Computed values

Within HSE06@PBE, Al4TeSeS2 in P3m1 is found to have a theoretical VBM–CBM gap of 1.01 eV. Ba2TiSnO6 in P4/mmm (+2.4% uniaxial strain along [001]) was studied in HSEsol (remark: doubtful: the step to a band edge, which was taken from another method's bands, may not hold here), where its theoretical VBM–CBM gap equals 3.96 eV.